DFT results

- saddle point for the gas-phase Al(CH$_3$)$_2$Cl + SiH$_2$I$_2$ → Al(CH$_3$)$_2$I + SiH$_2$ClI ligand-exchange reaction, singlet PES: ωB97X-D3(BJ) breaking Al–Cl bond length 2.32 angstrom, Mayer bond order of the breaking Al–Cl bond 0.59, breaking Si–I bond length 2.74 angstrom, Mayer bond order of the breaking Si–I bond 0.66, forming Al–I bond length 2.61 angstrom, Mayer bond order of the developing aluminum–iodine bond 0.66
- gas-phase formation of Al(OH)$_3$ and HCl from Al(OH)$_2$Cl and H$_2$O by protonolysis: ωB97X-D3(BJ) length of the reacting Al–Cl bond in the first reactant 2.08 angstrom, Mayer bond order of the first reactant's reacting aluminum–chlorine bond 1.20, Hirshfeld charge q_Al in reactant 1 0.67 e, H–O interatomic distance for the bond undergoing reaction in the second reactant 0.96 angstrom, BO_Mayer(H–O) of the reacting bond in reactant 2 1.00
- product complex of the gas-phase ligand exchange Ti(N(CH3)2)2Cl2 + Al(CH3)3 → Ti(N(CH3)2)2(CH3)Cl + Al(CH3)2Cl, singlet state: ωB97X-D3(BJ) Al–Cl separation for the bond created by the reaction 2.26 angstrom, Al-Cl Mayer bond order (bond formed by the reaction) 0.65
- pre-reaction complex of the gas-phase ligand exchange CrO$_2$Cl$_2$ + AlI$_3$ → CrO$_2$ClI + AlClI$_2$, singlet state: ωB97X-D3(BJ) Al–Cl separation for the bond created by the reaction 4.64 angstrom, Al-Cl Mayer bond order (bond formed by the reaction) 0.00